{"compound": "monoclinic TmZrGa4", "space_group": "#12", "system": "(10-3) face", "method": "r²SCAN", "remark": "on (10−3), next to Ga, Tm and Zr", "barrier to splitting adsorbed N2 in r2SCAN [eV]": 1.25, "barrier to splitting gaseous N2 in r2SCAN [eV]": 0.42, "energy of N2's fragments side by side in r2SCAN [eV]": -1.39, "transition-state energy for splitting N2 in r2SCAN [eV]": 0.42}